Compound; Symmetry; Theory; net magnetization [Bohr magnetons per atom]
WMoS4; Pmm2; r²SCAN+D4; 0.0
Tc4O11F6; P-1; r2SCAN; 0.0
BrCl3Pd2; #1; r²SCAN+rVV10; 0.0
hexagonal titanium diboride; -; PBE; 0.0
HgMgPb; #216; r2SCAN; 0.0
Hg2LuNaO4; #51; r2SCAN; 0.0
Cl5Rb; #8; r²SCAN+rVV10; 0.0
Cs2O; P-3m1; HSE06+D3; 0.0